Crystal, Case, Functional, Remark, Result
Si28B6P4O75 model of BPSG with three B and two P for every 14 Si, "reaction P-O + HF → P-F + H-O of one molecule with one P-O bond, reacted state of one typical bond of 1.57 Å, first shell of 4 O around the attacked P and 1 P + 1 Si around the departing O, whose bond angle is 134°", r2SCAN+rVV10, the glass is a bond-switching model, q_Bader(attacked P) 3.78 e; q_Bader(leaving O) -1.45 e; AIM charge on the fluorine atom from the reactant molecule -0.81 e; atoms-in-molecules (AIM) net charge of the transferred hydrogen 0.65 e
amorphous In-Ga-Zn oxide (In:Ga:Zn = 5:1:6), "Ga atom (neighbours O at 1.84, 1.85 and 1.87 Å; H at 1.64 Å; nearest metal Zn at 3.01 Å; 1.64 Å from the defect) at an O vacancy holding two H (charge +2; as one H on metal and a hydroxyl; the missing O was bonded to 1 In, 1 Ga and 1 Zn; nearest metals Zn at 1.7 Å, Ga at 2.0 Å, In at 2.8 Å, Zn at 3.3 Å and Zn at 3.3 Å)", HSE06 ΔSCF on r2SCAN geometries, "not checked against measurements; a learned potential made the glass; without the cell's charged background, about 0.2 eV higher per unit of positive charge", core-electron binding energy shift ΔCEBE of Ga 2p from the Ga mean in the defect-free film 0.28 eV